Simulation summary

According to LDA on r²SCAN+rVV10 geometries, a slab model of the monoclinic Hf0.5Zr0.5O2 (-111) surface (P21/c, free-standing, 6 cation layers) (alternating Hf and Zr layers, bare, 1 Be and 1 V_O per 44 Å² cell with Be substituted for Hf, dopants in the second cation layer) (remark: the same calculation in r2SCAN+rVV10 missed its lab check; includes a move of the O vacancy to the surface) has a ΔE_seg(Be) relative to the middle of the film, < 0 if favorable of -0.760 eV per Be.